Within r2SCAN+U+rVV10, K3PbMn2Cl9 [P-3m1, no. 164] is found to have an effective mass of holes in the a–b plane of 1.8 m0 and a hole effective mass along c of 7.6 m0.
Tl2MnF5 [P4/mmm, no. 123] was studied in r2SCAN+U, where its hole effective mass along c equals 0.97 m0.
Ca2HgCl6 [C2/m] was studied in r2SCAN+rVV10, where its hole effective mass at 13 degrees from the crystallographic c direction equals 1.3 m0, its hole effective mass at 13 degrees from the direction perpendicular to the bc plane equals 2.4 m0 and its b-axis hole effective mass equals 2.5 m0.
Within DFT (r2SCAN), K3Y2TiS6 [C2/m, no. 12] is found to have a b-axis hole effective mass of 4.0 m0.
olivine-type LiScSiO4 was studied in DFT (r2SCAN), where its b-axis hole effective mass equals 1.3 m0, its hole effective mass along c equals 17 m0 and its hole effective mass along a equals 37 m0.
Within r2SCAN+rVV10, NaPb2LaSe4 [P2/m] is found to have a hole effective mass at 4 degrees from the crystallographic c direction of 0.42 m0, a hole effective mass at 4 degrees from the direction perpendicular to the bc plane of 0.60 m0 and a b-axis hole effective mass of 1.7 m0.
Sr6Ir5O15 [R32, no. 155] was studied in DFT (r2SCAN), where its effective mass of holes in the a–b plane equals 14 m0 and its hole effective mass along c equals 5.7 m0.
Within DFT (r2SCAN), La2Ga4O9 [Pbam, no. 55] is found to have a hole effective mass along a of 6.5 m0 and a b-axis hole effective mass of 26 m0.
NaLiCuF4 [Imma, no. 74] was studied in DFT (r2SCAN), where its b-axis hole effective mass equals 1.7 m0.
Sr2Bi2O5 [Ima2] was studied in DFT (r2SCAN), where its b-axis hole effective mass equals 0.39 m0, its hole effective mass along c equals 0.54 m0 and its hole effective mass along a equals 0.87 m0.
CsNa2SbS4 [I-42m, no. 121] was studied in r2SCAN+rVV10, where its effective mass of holes in the a–b plane equals 3.0 m0 and its hole effective mass along c equals 4.2 m0.
Within r2SCAN+rVV10, PbZnO2 [Pmn2_1, no. 31] is found to have a hole effective mass along c of 0.93 m0, a hole effective mass along a of 3.6 m0 and a b-axis hole effective mass of 3.8 m0.